Computed values

A Cl atom (in BCl2; bonded to B; one of 2 alike) of reacted BCl3 (split into BCl2 (on O) and Cl (on In)) on clean bixbyite In2O3(111) surface (adsorbed at a surface density of 0.56 × 10¹⁴ per cm²) was studied in PBEsol ΔSCF on r2SCAN+rVV10 geometries (remark: not checked against measurements; other products may be lower), where its chemical shift ΔEb of the chlorine 2p3/2 binding energy relative to chlorine bonded to boron in BCl3 vapour equals -1.94 eV.
A Cl atom (bonded to Si of the surface) of the adsorbed product of the step SiCl3* → SiCl2* + Cl* (earlier: Si2Cl6 dissociates at its bond to SiCl3; SiCl3 = trichlorosilyl) on bare (0001)-oriented β-Si3N4 surface (adsorbed at a surface density of 0.67 × 10¹⁴ per cm²) was studied in PBEsol ΔSCF on r2SCAN+rVV10 geometries (remark: not checked against measurements; the surface is metastable, as it has a lower form; the product may have lower forms), where its chemical shift ΔEb of the chlorine 2p3/2 binding energy relative to chlorine bonded to silicon in Si2Cl6 vapour equals -2.01 eV.